First-principles data

Within Boltzmann equation in the hybrid HSE06, orthorhombic BaLaGaO$_{4}$ in P2$_{1}$2$_{1}$2$_{1}$, no. 19 (temperature: 300) is found to have a direction-averaged lattice thermal conductivity κ$_{lat}$ at room temperature from the HSE06 phonon BTE of 1.78 W/mK, a lattice contribution to the thermal conductivity at room temperature, minimized over direction (Boltzmann equation, HSE06 hybrid functional) of 1.70 W/mK, a lattice thermal conductivity anisotropy ratio κ$_{max}$/κ$_{min}$ at room temperature (BTE, HSE06) of 1.08, a mean relative phonon linewidth at room temperature (HSE06) of 3.7 % and a wave-like tunneling fraction of κ$_{L}$ at room temperature from the Boltzmann transport equation with HSE06 of 26.16 %.
Ac2O3 in C2/m (temperature: 300) was studied in Boltzmann equation in the hybrid HSE06, where its direction-averaged lattice thermal conductivity κ$_{lat}$ at room temperature from the HSE06 phonon BTE equals 1.32 W/mK, its lattice contribution to the thermal conductivity at room temperature, minimized over direction (Boltzmann equation, HSE06 hybrid functional) equals 1.07 W/mK, its lattice thermal conductivity anisotropy ratio κ$_{max}$/κ$_{min}$ at room temperature (BTE, HSE06) equals 1.47, its mean frequency-normalised phonon linewidth at room temperature from HSE06 Boltzmann transport equals 6.82 % and its wave-like tunneling fraction of κ$_{L}$ at room temperature from the Boltzmann transport equation with HSE06 equals 33.00 %.
MgBe7O8 in P3m1 (temperature: 300, grain: 20) was studied in Boltzmann equation in the hybrid HSE06, where its direction-averaged lattice thermal conductivity κ$_{lat}$ at room temperature from the HSE06 phonon BTE equals 50.37 W/mK, its lattice contribution to the thermal conductivity at room temperature, minimized over direction (Boltzmann equation, HSE06 hybrid functional) equals 47.40 W/mK, its lattice thermal conductivity anisotropy ratio κ$_{max}$/κ$_{min}$ at room temperature (BTE, HSE06) equals 1.19, its mean frequency-normalised phonon linewidth at room temperature from HSE06 Boltzmann transport equals 0.40 % and its orientation-averaged phonon thermal conductivity at room temperature for a crystallite size of 20 nm, calculated with the HSE06 hybrid functional equals 14.6 W/mK.
K2ZnSnTe4 in I-42m (temperature: 300) was studied in Boltzmann equation in the hybrid HSE06, where its direction-averaged lattice thermal conductivity κ$_{lat}$ at room temperature from the HSE06 phonon BTE equals 1.00 W/mK, its lattice contribution to the thermal conductivity at room temperature, minimized over direction (Boltzmann equation, HSE06 hybrid functional) equals 0.53 W/mK, its lattice thermal conductivity anisotropy ratio κ$_{max}$/κ$_{min}$ at room temperature (BTE, HSE06) equals 3.69, its mean frequency-normalised phonon linewidth at room temperature from HSE06 Boltzmann transport equals 3.50 % and its wave-like tunneling fraction of κ$_{L}$ at room temperature from the Boltzmann transport equation with HSE06 equals 8.00 %.